Gd3Fe5O12 (Ia-3d) by r²SCAN+U → occupation n_2p per O atom 5.1, oxygen 2p band centre (filled states only, valence band top at zero) -2.54 eV
Zr2Ni2InBi (I-42d, no. 122) by r2SCAN → EFG tensor eigenvalue Vzz for Zr -3.23 ×10²¹ V/m², EFG asymmetry parameter η at the Zr site 0.94, magnitude of CQ(Zr) 13.7 MHz, max. NQR freq. (Zr) 3.67 MHz, EFG tensor eigenvalue Vzz for Ni -3.30 ×10²¹ V/m², EFG asymmetry parameter η at the Ni site 0.93